trigonal Cl6 Cs1 Ni1 Rh1 (P-31m, #162) by DFT-PBEsol => atomic volume 28.1 Å3/atom
tetragonal F4 La2 Se2 Sr1 (I4/mmm, #139), lattice parameters set to SrLa2S2F4 values by DFT-PBEsol => modulus of rigidity (Hill average) 50.57 GPa, Young's modulus E in the Hill approximation 131.6 GPa, C11 176.3 GPa, C12 76.67 GPa, C13 83.96 GPa
orthorhombic Al3 In3 N3 P2 Sb1 (Pmm2, #25), under biaxial strain of +1% in the (100) plane, other dimensions fixed by MVS => mean density of states in a window of roughly ±0.4 eV centred on E_F 0.195 states/eV per atom
rhombohedral Al1 B5 N4 P2 (R3, #146) by DFT-PBEsol => harmonic average of the effective mass of holes over crystal directions 0.742 m0